Computed values

At the PET-OMAD-S (machine-learned potential) level, Pb3CdSTe3 in Amm2 shows a lowest optical phonon frequency at Γ (imaginary shown as negative) of 24.68 1/cm, a directionally averaged lattice thermal conductivity κL at 300 K of 1.005 W m-1 K-1 and a Tr(κL)/3 at 300 K with zero isotopic mass variance of 1.009 W m-1 K-1.

According to LDA, tetragonal Y2Sc4In2PN in I4/mmm, tetragonal has a density of states within about 0.4 eV of the Fermi energy of 0.471 states/eV per atom.

According to PET-OMAD-S (machine-learned potential), orthorhombic ordered Ta0.5Nb0.5C in Pmmn, orthorhombic (remark: without LO-TO splitting) has a top zone-centre optical mode of 646 1/cm.

At the PBEsol+SOC level, rhombohedral Mo2Mn3Si in R-3m, rhombohedral (constrained to the Nb2Mn3Si lattice) shows a density of states within about 0.2 eV of the Fermi energy of 1.017 states/eV per atom, a highest spin moment of any atom of 1.528 Bohr magnetons and a highest atom-resolved orbital moment mL in absolute value of 0.016 Bohr magnetons.